According to ωB97M-V//ωB97X-D3(BJ), the gas-phase ion-pair formation e⁻ + HOCH2CH2OH → HOCHCH2OH⁺ + H⁻ + e⁻ (parent molecule: ethylene glycol) (remark: not checked against measurements) has a thermochemical threshold energy at 0 K of 9.77 eV.